Within EV93, SnGe₂ (C2/m) is found to have an electronic density of states near the Fermi level (within about 0.2 eV) of 0.013 states/eV per atom.
Within GGA-PBEsol, U₂SbAsSe₂ (010) (P2₁/m) (slab thickness = 8.0 Å) is found to have an electronic density of states near the Fermi level (within about 0.2 eV) of 2.388 states/eV per atom, a spin polarization P close to the Fermi level of 81.27 % and a largest single-site spin moment (m_max) of 2.094 μB.
The (11-20) surface of Mg2YCu2Ge2 (R-3m) (10.5 Å film) was studied in GGA-PBEsol, where its electronic density of states near the Fermi level (within about 0.2 eV) equals 0.325 states/eV per atom.
Within GGA-PBEsol, Ni₃Mo (10-10) (P6₃/mmc) (slab thickness = 8.7 Å) is found to have an electronic density of states near the Fermi level (within about 0.2 eV) of 0.910 states/eV per atom.
Within r2SCAN+SOC, Sc₂YTe₄ (C2/m) is found to have an electronic density of states near the Fermi level (within about 0.2 eV) of 0.505 states/eV per atom.
The (11-20) surface of BaAu6Ge (R-3m) (10.2 Å film) was studied in WC, where its electronic density of states near the Fermi level (within about 0.2 eV) equals 0.267 states/eV per atom.
Within r2SCAN meta-GGA, a (100)-oriented slab of AgMgSr₆ (~9 Å slab cut parallel to {110} of the tetragonal parent structure, with Cd occupying the outermost Mg sites) is found to have an electronic density of states near the Fermi level (within about 0.2 eV) of 1.135 states/eV per atom.
Within GGA-PBEsol, IrMn₂Hf₃ (P4/mmm) is found to have an electronic density of states near the Fermi level (within about 0.2 eV) of 0.728 states/eV per atom, a spin polarization P close to the Fermi level of -39.70 % and a largest single-site spin moment (m_max) of 0.380 μB.
Zn₂Au₂MgBa (10-10) (P-3m1) (slab thickness = 11.7 Å) was studied in optB88-vdW (remark: doubtful), where its electronic density of states near the Fermi level (within about 0.2 eV) equals 0.427 states/eV per atom.
Within r2SCAN meta-GGA, Zr₄Hf₂Sc (11-20) (R-3m) (slab thickness = 4.8 Å) is found to have an electronic density of states near the Fermi level (within about 0.2 eV) of 1.196 states/eV per atom.
Pt₂TiScCa (100) (I-4m2) (slab thickness = 6.6 Å) was studied in DFT-LDA, where its electronic density of states near the Fermi level (within about 0.2 eV) equals 1.152 states/eV per atom.
Within TASK, TiHf₂N (Immm) is found to have an electronic density of states near the Fermi level (within about 0.2 eV) of 0.422 states/eV per atom and a mean magnitude of the group velocity on the Fermi surface of 4.227 10⁵ m/s.